- CaW2O6 in Pnma, #62: r²SCANh (remark: the magnetic order is undecided) net magnetization 0.12 μ_B/atom
- Mg2IrAl in F-43m, #216: r2SCAN meta-GGA net magnetization 0.00 μ_B/atom
- beta-Cu2As2O7: r²SCAN+U net magnetization 0.00 μ_B/atom
- Au2SiS3 in P21/c, #14: r2SCAN meta-GGA net magnetization 0.00 μ_B/atom
- Ag2CdSiSeS3 in Cm: r2SCAN meta-GGA net magnetization 0.00 μ_B/atom
- Cs3PdF5 in P4/mbm, #127: r²SCAN+rVV10 net magnetization 0.00 μ_B/atom
- V3MoO6 in R3: HSE06 hybrid DFT net magnetization 0.00 μ_B/atom
- Ba3SnN in P63/mmc, #194: r²SCANh (remark: the magnetic order is undecided) net magnetization 0.18 μ_B/atom
- Ba4ZnO in Cmcm, #63: r2SCAN meta-GGA net magnetization 0.00 μ_B/atom
- Ba2SrIr in Immm, #71: r²SCAN+rVV10 net magnetization 0.00 μ_B/atom
- DyPSe4 in P-1, #2: HSE06 hybrid DFT (remark: 4f moments left out) net magnetization 0.00 μ_B/atom
- Ba2N in R-3m, #166: vdW-DF-cx net magnetization 0.00 μ_B/atom
- MnPt2Se6 in C2/m, #12: r2SCAN meta-GGA (remark: the magnetic order is undecided) net magnetization 0.38 μ_B/atom
- Ti4TaC4 in I4/m, #87: r²SCAN+rVV10 net magnetization 0.00 μ_B/atom
- UHf4N6 in Cmcm, #63: r2SCAN meta-GGA net magnetization 0.00 μ_B/atom
- La2Ir9B6 in P6/mmm: r2SCAN meta-GGA net magnetization 0.00 μ_B/atom